At the rev-vdW-DF2 level, Ba2SeBr3 (P-1) shows a volumetric mass density of 4.76 g/cc and a formation energy ΔE_cp relative to the most competing phases of 23 meV per atom.

At the PBE level, RhSb (Pnma) shows a magnetic moment per atom of 0.0 μB per atom.

At the r²SCAN+U level, Sr3La2Mn2O9 (I4mm) shows a formation energy from the elements of -3.0 eV atom⁻¹.

At the r2SCAN level, Tl2HgF6 (R-3m) shows a volumetric mass density of 6.87 g/cc and a cohesive energy E_c of 2.90 eV atom⁻¹.

At the HSE06 level, AgHSe (Ama2) shows a calculated bandgap of 1.3 eV.

At the HSE06 level, LiSnCl3 (R3c) shows a calculated bandgap of 4.6 eV.

According to r²SCAN+D4, Y2CI2 (R-3m) has a cell volume per atom of 27 Å³ per atom.

According to r2SCAN, Ce3Y4O12 (P-1) has a calculated bandgap of 2.3 eV.

At the r²SCAN+rVV10 level, CsPbGdS4 (P2_1) shows a bulk modulus K of 24 GPa.

According to r2SCAN, ordered W0.5Mo0.5B2 (P-6m2) has a formation energy from the elements of -0.4 eV atom⁻¹.

At the HSE06 level, Lu3YO6 (C2/m) shows a calculated bandgap of 5.6 eV.

According to r²SCAN+U, Li2Fe3O5 (P1) has a formation energy from the elements of -1.8 eV atom⁻¹.

At the DD-r²SCANH with spin-orbit coupling level, RbZnP3O9 (R32) shows a minimum direct energy gap less the fundamental gap with the dielectric-dependent hybrid DD-r²SCANH of 0.00 eV.

According to r2SCAN, Gd2Pd (Pnma) has a volumetric mass density of 8.93 g/cc, a formation energy ΔE_cp relative to the most competing phases of 29 meV per atom, a cohesive energy E_c of 4.61 eV atom⁻¹ and a density of states at the Fermi energy of 0.64 per eV per atom.

At the r2SCAN level, Li5Cr2RuO8 (C2) shows a calculated bandgap of 0.3 eV.

Experiment gives ZrGeTe (P4/nmm) a density of 7.66 g/cm³ (tetragonal, X-ray density). According to PBE, ZrGeTe (P4/nmm) has a volumetric mass density of 7.03 g/cc, a formation energy ΔE_cp relative to the most competing phases of -45 meV per atom, a cohesive energy E_c of 4.91 eV atom⁻¹ and a density of states at the Fermi energy of 0.15 per eV per atom.